| crystal | space group | system | functional | remark | planar fault energy [mJ/m²] |
|---|---|---|---|---|---|
| GaN | P6₃mc | (112̄0) prismatic stacking fault, one half-crystal displaced by 1/2[11̄01] relative to the other | PBEsol on r2SCAN geometries | not checked against measurements | 964 |
| GaAs | F4̄3m | (111) intrinsic stacking fault, ε_xx = ε_yy = −2%, with x and y in the plane | DFT-r2SCAN | not checked against measurements | 39.2 |
| SiC | P6₃mc | (3,1) single Shockley-type stacking fault on (0001), 4H stacking, Zhdanov sequence taken in the direction of the Si face, electron density of 2×10²⁰ /cm³ in the conduction band | PBEsol on r2SCAN geometries | not checked against measurements | -0.2 |
| TiRu | Pm3̄m | antiphase boundary with (112) as its boundary plane, one half-crystal displaced by 1/2[111̄] relative to the other | PBEsol on r2SCAN geometries | the same calculation in r2SCAN missed its lab check | 1366 |
| I2 intrinsic stacking fault on (0001) in a random hcp Ru₀.₈₃₃Rh₀.₁₆₇ alloy | - | no segregation | DFT-r2SCAN | this method missed its lab check | 518 |
| the intrinsic stacking fault on (111) in a random fcc Ir0.833Ru0.167 alloy | - | without segregation | DFT-r2SCAN | this method missed its lab check | 337 |
| InP | F-43m | coherent twin boundary on (111), a rotation twin, with 10×10²⁰ free electrons per cm³ | PBEsol on r2SCAN geometries | not checked against measurements | 9.8 |
| CdSe | F4̄3m | (110) antiphase domain boundary with a lateral shift, laterally displaced from the ideal structure | PBEsol on r2SCAN geometries | not checked against measurements | 302 |
| GaP | P6₃mc | (0001) I2 intrinsic stacking fault | PBEsol on r2SCAN geometries | - | -45.6 |
| BN | P6₃mc | (112̄0) prismatic stacking fault, one half-crystal displaced by 1/2[11̄01] relative to the other | PBEsol on r2SCAN geometries | not checked against measurements | 2308 |
| InAs | F4̄3m | (111) intrinsic stacking fault | PBEsol on r2SCAN geometries | - | 32.0 |
| AlN | F-43m | antiphase boundary on (110), after sliding sideways from the ideal structure | HSE06 on r2SCAN geometries | not checked against measurements | 6199 |
| AlAs | F4̄3m | (111) intrinsic stacking fault | PBEsol on r2SCAN geometries | - | 18.4 |
| Ru | P6₃/mmc | (0001) I2 intrinsic stacking fault, ε_xx = ε_yy = −2%, with x and y in the plane | RPBE on r2SCAN geometries | not checked against measurements | 521 |
| CdTe | F-43m | antiphase boundary on (110), after sliding sideways from the ideal structure, under 2% compressive biaxial strain in the plane | PBEsol on r2SCAN geometries | not checked against measurements | 929 |
| AlSb | F-43m | coherent twin boundary on (111), a rotation twin, with 10×10²⁰ free holes per cm³ | LDA on r2SCAN geometries | not checked against measurements | 8.8 |
| ZnTe | F4̄3m | coherent twin boundary with (111) as the twin plane, rotation twin, +3% strain along the plane normal (tension positive), mechanical work at that constant stress taken into account | HSE06 on r2SCAN geometries | not checked against measurements | 6.0 |
| AlIr | Pm3̄m | antiphase boundary with (110) as its boundary plane, R = 1/2[11̄1], after in-plane translation from the ideal configuration, in-plane biaxial strain ε = −2% | PBEsol on r2SCAN geometries | the same calculation in r2SCAN missed its lab check | 467 |
| ZnS | F4̄3m | antiphase boundary with (110) as its boundary plane, electron-doped to 10×10²⁰ free carriers/cm³, after lateral sliding from ideal registry | LDA on r2SCAN geometries | not checked against measurements | 1015 |
| Ge | Fd3̄m | four-layer hexagonal inclusion on (111), for the two interfaces together | HSE06 on r2SCAN geometries | not checked against measurements | 144 |
| Re | P6₃/mmc | coherent twin boundary with (101̄1) as the twin plane | LDA on r2SCAN geometries | not checked against measurements | 413 |
| Nb | Im3̄m | coherent twin boundary with (112) as the twin plane, slid off the ideal structure parallel to the fault plane, biaxially compressed by 2% in that plane | LDA on r2SCAN geometries | not checked against measurements | 298 |
| BAs | F4̄3m | coherent twin boundary with (111) as the twin plane, rotational twin, ε_xx = ε_yy = +2% (x, y in the twin plane) | DFT-r2SCAN | not checked against measurements | 39.0 |
| Mg | P63/mmc | I1 stacking fault on (0001) | LDA on r2SCAN geometries | not checked against measurements | 18.7 |
| InN | P6₃mc | (0001) I2 intrinsic stacking fault, ε_xx = ε_yy = +2%, with x and y in the plane | HSE06 on r2SCAN geometries | not checked against measurements | 133 |
| Al3Sc | Pm-3m | superlattice intrinsic stacking fault on (111), with a shift of 1/3[-1-12], under 2% compressive biaxial strain in the plane | PBEsol on r2SCAN geometries | the same calculation in r2SCAN missed its lab check | 279 |
| GaSb | F4̄3m | antiphase boundary with (110) as its boundary plane, ε_xx = ε_yy = +2%, with x and y in the plane | PBEsol on r2SCAN geometries | not checked against measurements | 158 |
| I2 intrinsic stacking fault on (0001) in a random hcp Ru₀.₈₃₃W₀.₁₆₇ alloy | - | no segregation | PBEsol on r2SCAN geometries | the same calculation in r2SCAN missed its lab check | 508 |
| the intrinsic stacking fault on (111) in a random zinc-blende Zn0.667Be0.333Se alloy | - | without segregation | PBEsol on r2SCAN geometries | the same calculation in r2SCAN missed its lab check | 19.5 |
| Hf | P6₃/mmc | four-layer cubic inclusion on (0001), for the two interfaces together | LDA on r2SCAN geometries | not checked against measurements | 589 |